DFT results

Mn4NiPt5 (Pmmm) was studied in r²SCAN + spin-orbit coupling, where its Ni orbital moment for magnetization along the c axis equals 0.027 Bohr magnetons.

Within r²SCAN + spin-orbit coupling, La2MnRh3Sb4 (P-4m2) is found to have a Mn orbital moment for magnetization along the c axis of 0.019 Bohr magnetons and a local orbital moment on Mn for spin quantisation along the a axis of 0.024 Bohr magnetons.

V3WFe2 (P4/mmm) was studied in r²SCAN + spin-orbit coupling, where its W orbital moment for magnetization along the c axis equals -0.013 Bohr magnetons, its local orbital moment on W for spin quantisation along the a axis equals -0.020 Bohr magnetons and its local orbital moment on Fe for spin quantisation along the a axis equals 0.055 Bohr magnetons.

Within r²SCAN + spin-orbit coupling, Ni2GeSe3 (Imm2) is found to have a Ni orbital moment for magnetization along the c axis of 0.041 Bohr magnetons and an orbital moment μL of Ni for b-axis magnetisation of 0.049 Bohr magnetons.